DFT results

DFT-LDA gives TiHfSe2Te2 in P2/m, no. 10 ([010] axis strained uniaxially by -2%) a theoretical band gap of 0.0 eV.

HSE gives ZnTe in F-43m (+1.5% biaxial strain in the (111) plane) a theoretical band gap of 2.0 eV. As measured, unstrained ZnTe (cubic, F-43m) has a band gap of 2.26 eV (300 K).

HSE03 predicts that TlIrRuHf in F-43m, no. 216 has a theoretical band gap of 0.0 eV.

HISS+SOC predicts that Bi2Ba3 in R-3, no. 148 (constrained to the Sr3Bi2 lattice) (remark: doubtful: the gap is so narrow that the bands may be crossed or inverted) has a theoretical band gap of 0.1 eV.

MS0 predicts that TiHfSi in I4/mmm, no. 139 has a theoretical band gap of 0.0 eV.

MS2 predicts that PtSr2Se in R-3m, no. 166 (constrained to the Ba2PtSe lattice) has a theoretical band gap of 1.2 eV.

HSE predicts that LuSr2PO6 in Fm-3m, no. 225 (initial symmetry C2/m) has a theoretical band gap of 6.7 eV.

GGA-PBEsol gives Al3Ga2As4Sb in R3m, no. 160 a theoretical band gap of 0.2 eV.

GGA-PBEsol predicts that Sn2YAl in I4/mmm, no. 139 has a theoretical band gap of 0.0 eV.

HSE gives CdBe3S2Se2 in R3m, no. 160 (constrained to the Be3ZnS2Se2 lattice) a theoretical band gap of 1.9 eV.

r²SCAN gives RuLaSrBaO6 in R3, no. 146 ([11-20] axis strained uniaxially by +3%) (remark: not the ground state) a theoretical band gap of 1.0 eV.

r²SCAN predicts that TaNbSi2C4 in P3m1, no. 156 (-2.4% [11-20] uniaxial strain, lateral dimensions fixed) has a theoretical band gap of 0.0 eV.

DD-r2SCANH predicts that Rb6H4IBr in C2/m, no. 12 has a theoretical band gap of 6.0 eV.

GW (G₀W₀@HSE06) gives Sb2SnSe5 in P1, no. 1 (-2.4% biaxial (001) strain at constant perpendicular cell length) a theoretical band gap of 2.4 eV.

HSE predicts that AlSc2In2N5 in R3m, no. 160 (constrained to the Y2Sc2AlN5 lattice) has a theoretical band gap of 2.1 eV.

HSE12s predicts that Sc3SiO in Pm-3m, no. 221 has a theoretical band gap of 0.0 eV.

r2SCAN-L predicts that ordered Hf0.5Ti1.5Zn in P-3m1, no. 164 has a theoretical band gap of 0.0 eV.

GGA-PBEsol predicts that BaCaZn2Ga2 in P-3m1 has a theoretical band gap of 0.0 eV.

HSE12 predicts that ZrRhCuSi2 in I-4m2 has a theoretical band gap of 0.0 eV.

HSE gives HgMn2Mg3S6 in P3m1, no. 156 (remark: not the ground state) a theoretical band gap of 2.0 eV.

r²SCAN gives YAlO3 in P21/m a theoretical band gap of 4.9 eV.

r2SCAN0 gives BiMgRbBr6 in P312, no. 149 (constrained to the CsMgBiBr6 lattice) a theoretical band gap of 5.3 eV.

PBEsol+SOC predicts that Sr2IrCoSi2 in P-4m2 has a theoretical band gap of 0.0 eV.

HSE predicts that ZnIn in C2/m, no. 12 has a theoretical band gap of 0.0 eV.